Simulation summary

Q: What does DFT-PBEsol give for Al2 Rh1 Ru2 Ti1 (P4mm, No. 99)?
A: The D(E) averaged from about 0.4 eV below to about 0.4 eV above E_F is 0.404 states/eV per atom.

Q: What does DFT-r2SCAN give for the (100) facet of Ag1 Ba2 Sr1 (Pnma, No. 62) (slab thickness = 8.5 Å)?
A: The D(E) averaged from about 0.2 eV below to about 0.2 eV above E_F is 1.219 states/eV per atom.

Q: What does HISS give for the (001) facet of Ge1 Ti1 Zr1 (I4/mmm, No. 139) (slab thickness = 22.3 Å)?
A: The D(E) averaged from about 0.2 eV below to about 0.2 eV above E_F is 0.693 states/eV per atom.

Q: What does DFT-HSE06 give for sulfur on the phosphorus site (next to 4 In) in As2 Ga1 In5 P4 (P-4m2, No. 115) (1/8 substitution)?
A: The computed maximum bandgap in the neighbourhood of the Fermi energy is 0.725 eV and the computed HOMO-LUMO gap is 0.000 eV.

Task: estimate the DFT-HSE06 result for the (10-10) facet of Po1 Ti1 (P63/mmc, No. 194) (slab thickness = 12.9 Å).
Answer: D(E) averaged from about 0.2 eV below to about 0.2 eV above E_F 0.308 states/eV per atom

Q: What does r2SCAN+D3(BJ)-ATM+SOC give for a sheet of Hf2ZrSnS8 (C2/m) (1 layer)?
A: The EA is 5.5 eV.

Q: What does PET-OMAD-S (machine-learned potential) give for a neutral tantalum vacancy (site 3 of 4) in C7 Ta4 Zr3 (P1, No. 1) (42-atom cell, chemical potentials of the pure elements)?
A: The defect formation enthalpy ΔH_f is 6.0 eV.

Q: What does SG4 give for Mo1 V4 Zr1 (F-43m, No. 216)?
A: The D(E) averaged from about 0.4 eV below to about 0.4 eV above E_F is 1.300 states/eV per atom.

Q: What does DFT-HSE06 give for the (10-10) facet of Al2 O6 Pb1 Zr1 (P-3m1, No. 164) (slab thickness = 9.0 Å)?
A: The surface energy γ is 0.0 J/m2.

Q: What does DFT-PBEsol give for In2 La6 Pd1 (P-62m, No. 189)?
A: The V/N is 30 Å³ per atom.

Q: What does DFT-r2SCAN give for a 2D sheet of Ca2 Hg1 I4 (R-3m, No. 166) (thickness 1 layer)?
A: The electron effective mass is 0.62 m₀.

Task: estimate the DFT-r2SCAN result for the (100) facet of Ga1 Ir1 Sc1 (Pnma, No. 62) (slab thickness = 9.5 Å).
Answer: D(E) averaged from about 0.2 eV below to about 0.2 eV above E_F 0.608 states/eV per atom